First-principles data

compound  functional  result
N2(ads) on Ni(111)  rev-vdW-DF2  shortest N–Ni bond length between adsorbate and surface 1.80 Å; intra-adsorbate N–N bond length 1.12 Å
adsorbed SiCl2N(CH3)2 on the Ni-terminated (100) surface of δ-Ni2Si (axis convention b < a < c)  rev-vdW-DF2  shortest N–Ni bond length between adsorbate and surface 2.02 Å; shortest Si–Ni bond length between adsorbate and surface 2.22 Å; C–N bond length in the adsorbate 1.48 Å; N–Si bond length in the adsorbate 1.83 Å; Si–Cl bond length in the adsorbate 2.10 Å